Calculated properties

Ba2LuGaAu2Te6 [C2/m] was studied in PET-OMat-S (machine-learned potential), where its shear modulus (Hill average) equals 13.55 GPa, its Young's modulus (Hill average) equals 35.77 GPa, its Poisson's ratio (Hill average) equals 0.320, its longitudinal speed of sound in a polycrystal equals 2.630 km/s, its transverse speed of sound in a polycrystal equals 1.353 km/s and its elastic Debye temperature equals 143.0 K.